* RhBa2O4 in I4_1/acd: DFT-r2SCAN transport spin polarisation -99 %
* Al2Pt3Rh in Pmc2_1: DFT-r2SCAN cell volume per atom 14 Å³/atom
* Sr2NdCu2NbO8 in I4/mcm: r2SCAN shifted to the HSE06 gap refractive index n (λ → ∞) 2.25, high-frequency dielectric constant ε_∞ 5.05, RI at 589 nm 2.38, Δn(λ → ∞) 0.252, refractive-index anisotropy at 589 nm 0.359, Abbe's number 10
* Cu2K3HP4O14 in P-1: DFT-r2SCAN electron band mass 22.00 m0
* Ru5Zr2SiB2 in P4/mbm: DFT-r2SCAN imaginary part of the interband dielectric function at 3 eV 21, imaginary part of the interband dielectric function at 5 eV 13
* PdPt2Te4 in C2/m: DFT-r2SCAN partial DOS of Pd 4d states at E_F per eV and Pd atom 0.22, partial DOS of Pt 5d states at E_F per eV and Pt atom 0.27, partial DOS of Te 5s states at E_F per eV and Te atom 0.035, partial DOS of Te 5p states at E_F per eV and Te atom 0.36
* AlNi4Y2Ge3 in P-4m2: DFT-r2SCAN electric field gradient V_zz at Y 3.16 ×10²¹ V/m², quadrupole asymmetry parameter for yttrium 0.92, electric field gradient V_zz at Al -1.95 ×10²¹ V/m², quadrupole asymmetry parameter for aluminum 0.00, Al quadrupolar coupling magnitude 6.91 MHz, highest nuclear quadrupole resonance frequency of aluminum 2.07 MHz
* Ga4Zn2Ca in C2/m: DFT-r2SCAN E_form -0.2 eV atom⁻¹